{"formula": "TiS2", "sg": "C2/m", "xc": "DFT-r2SCAN", "minimum optical phonon frequency ω_min at the Γ point (imaginary modes negative) [1/cm]": -34.88}
{"formula": "W2InGaO8", "sg": "Imm2, no. 44", "case": "at 3 GPa", "xc": "DFT-PBEsol", "remark": "without LO-TO splitting", "ω_max(Γ) [1/cm]": 777}
{"formula": "Mn3Mo", "sg": "Immm, no. 71", "xc": "WC", "computed band-gap energy [eV]": 0.00}
{"formula": "SrAg2P4", "sg": "I4/mmm, no. 139", "xc": "DFT-PBEsol", "minimum optical phonon frequency ω_min at the Γ point (imaginary modes negative) [1/cm]": 36.35}
{"formula": "RbKZnSn", "sg": "P21/m, no. 11", "case": "+2.4% equibiaxial strain in (001)", "xc": "DFT-r2SCAN", "computed min. direct gap [eV]": 0.775}
{"formula": "In2Se", "sg": "Cmcm, no. 63", "case": "constrained to the In2Te lattice", "xc": "DFT-r2SCAN", "computed band-gap energy [eV]": 0.00}
{"formula": "BI3", "sg": "P63/m, no. 176", "case": "at 6 GPa", "xc": "rVV10", "minimum optical phonon frequency ω_min at the Γ point (imaginary modes negative) [1/cm]": 50.69}
{"formula": "SrAgI5Br", "sg": "P1", "xc": "PET-OMAD-S (machine-learned potential)", "Voigt–Reuss–Hill shear modulus [GPa]": 4.23, "Young's modulus E in the Hill approximation [GPa]": 11.00, "frequency of the highest optical mode at Γ in the computed cell [1/cm]": 162.2, "SrAgBr6–SrAgI6 mixing energy (P-1 endmembers as reference) [meV per atom]": 12.62, "Poisson's ratio from the Hill-averaged bulk and shear moduli": 0.301, "vL (polycrystal) [km/s]": 1.779}
{"formula": "Cd2Zn4SOTe4", "sg": "C2, no. 5", "xc": "DFT-r2SCAN", "V/N [Å³/atom]": 25.4}
{"formula": "Y2In2Se5S", "sg": "Cm, no. 8", "xc": "r²SCAN+D3(BJ)-ATM", "V/N [Å³/atom]": 28.3}
{"formula": "Lu2CN2O2", "sg": "P63/mmc", "xc": "DFT-r2SCAN", "electron effective mass [mₑ]": 0.62}
{"formula": "GaB2N2P", "sg": "P3m1, no. 156", "xc": "vdW-DF3-opt2", "E_f [eV per atom]": -0.22}